First-principles data

| Crystal | Symmetry | Case | Method | Directionally averaged tensile surface stress [N/m] |
|---|---|---|---|---|
| CrB-type SrGe | - | (001) surface, outermost layer half a plane of SrGe, subsurface SrGe | r2SCAN meta-GGA | 0.9 |
| LuNb6Cl18 | R-3 | (10-14) surface, outermost layer Cl, subsurface Cl, Cl, Cl, Nb and Cl | r²SCAN+rVV10 | 0.1 |
| SrPdP | P63/mmc | (10-10) surface, ending in half a plane of Sr over PdP | r2SCAN meta-GGA | -0.1 |
| FeRh2Se4 | C2/m | (20-1) surface, outermost layer Se, subsurface Rh, Se and Fe | r2SCAN meta-GGA | 0.7 |
| Nb2PtGa3 | P63/mmc | (0001) surface, outermost layer half a plane of Ga, subsurface Nb | r2SCAN meta-GGA | 2.8 |
| ordered HgTe0.75Se0.25 | Pmn21 | (110) surface, outermost layer HgTe, subsurface HgTe and HgTe | r²SCAN+rVV10 | 0.4 |
| U4Tc7Ge6 | Im-3m | (100) surface, outermost layer half a plane of U4Tc2, subsurface Ge | r2SCAN meta-GGA | 1.0 |
| C7H8CuIN2O | P-1 | (010) surface, outermost layer H (out of CH), subsurface 2 H, C, H, CO, C, CNH2, C, C (out of CH) and CH | r²SCAN+rVV10 | 0.0 |
| Ta3As | C2/c | (100) surface, outermost layer Ta, subsurface Ta and Ta | r2SCAN meta-GGA | -0.2 |
| Mg2HgZn2Se5 | I-4m2 | (100) surface, outermost layer Mg2HgZn2Se5, subsurface Mg2HgZn2Se5 | r²SCAN+rVV10 | 0.3 |
| eta-Cu2In | P63/mmc | (11-23) surface, outermost layer half a plane of CuIn, subsurface Cu | r2SCAN meta-GGA | 2.6 |
| rock salt HoSe | Fm-3m | (110) surface, outermost layer HoSe, subsurface HoSe | r2SCAN meta-GGA | 1.3 |